First-principles data

An O atom (bonded to 3 In and 1 Zn; 3.40 Å from the defect) at interstitial H (charge -1; as a hydroxyl; nearest metals Zn at 2.4 Å, In at 2.6 Å, In at 2.6 Å, In at 3.0 Å and In at 3.0 Å) in amorphous In-Ga-Zn-O (In:Ga:Zn = 4:2:3) was studied in LAK on r2SCAN geometries (remark: such values missed their lab check; a learned potential made the glass; it may ionize in a larger cell; metals trap two of the electrons, and in HSE06 such forms are almost never as stable as charge +1; includes a lasting rearrangement of the glass; the sign means little, as η is near 1), where its quadrupole coupling C_Q of ¹⁷O equals -2.96 MHz.
Within r2SCAN + T-matrix and Boltzmann transport, substitutional Nb in Si-I (q = -1, 2 unpaired spins, without phonon-carrier scattering) (remark: this method missed its lab check on dopants that give free carriers; leaves out scattering by the defect's spin or reorientation; rough, as it's largely extrapolated to long waves) is found to have a lattice thermal conductivity at 300 K (1e21 defects/cm³) of 24.1 W/(m K).